First-principles data

At the BEEF-vdW on rev-vdW-DF2 geometries level, an ordered monolayer of the thiol C11H24S (R-SH → RS* + ½ H2, R = undecyl) on bare Cu(111) (5.21 molecules per nm², 2 per cell) (remark: this kind of calculation missed its lab check; without the metal adatoms that real thiolates bind; such changes were mostly too negative) shows a change in work function on coating of -1.29 eV.